Calculated properties

Formula & System & Theory & Remark & Result \\
\hline
a Si dangling bond (backed by two Si and one O) near the interface of SiO2 on Si(001) (model 3) & 0.7 Å into the Si from interface 2, total charge -1, reaction: Si-H + H in a bond of the channel → bare Si + H2 & r2SCAN & one path at one site in one model; the bonds that change differ from those named; more than one step, with one saddle converged; the same calculation in HSE06 missed its lab check & forward energy barrier 1.00 eV \\
threefold-coordinated As with a dangling bond (bonded to one Al, one Ga and one In) near the interface of Al$_{2}$O$_{3}$ on As-terminated (001) In$_{0.5}$Ga$_{0.5}$As & 1.0 Å into the In0.5Ga0.5As from interface 2, the lower As-terminated (001) face of In0.5Ga0.5As against Al2O3, total charge 0, reaction: As-H → bare As + H on a nearby anion & HISS & one path at one site in one model; may include a change elsewhere in the stack; more than one step, with one saddle converged; not checked against measurements & forward energy barrier 1.06 eV; reverse activation energy 0.70 eV \\
O vacancy near the interface of SiO$_{2}$ on Si$_{0.75}$Ge$_{0.25}$(001) strained to Si & 5.7 Å into the amorphous SiO2 from interface 1, total charge 0, reaction: Si-Si + HF → Si-F + H-Si & HSE06 & one path at one site in one model; an end point may not be fully relaxed; the reactants have a lower arrangement; not checked against measurements & forward energy barrier 1.30 eV; total-energy change from initial to final state -2.58 eV \\